First-principles data

| crystal | space group | functional | cell parameter a [Å] | lattice parameter c [Å] |
|---|---|---|---|---|
| La2Co6Ge3 | P-62m | DFT (PBE) | 7.208 | 4.073 |